Computed values

[DFT-HSE06] (100) GaIn2Te2Se surface (space group I4mm), t_film = 4.2 Å: DOS near EF (about ±0.2 eV) = 0.381 states/eV per atom
[SCAN+rVV10] SrN6 (space group Fddd), Si replacing N (3-fold site), 1 out of 36: theoretical maximum bandgap in the neighbourhood of the Fermi energy = 1.203 eV, theoretical HOMO-LUMO energy gap ΔEHL = 1.037 eV
[DFT (LDA)] SrCuLuSe3 (space group Cmcm) (remark: doubtful: it includes the strain energy of another functional's geometry): formation energy per atom = -1.6 eV per atom
[DFT-r2SCAN] Al2CaTe4 (space group Cccm), Se replacing Te (site 2 of 2), 1 out of 16: unit-cell edge length a = 6.723 angstrom, length of lattice vector b = 11.49 angstrom, cell length c = 11.53 angstrom, doped-site bond distance d_avg, averaged over the 2 nearest neighbours = 2.427 angstrom, volumetric strain based on volume per atom = -1.236 %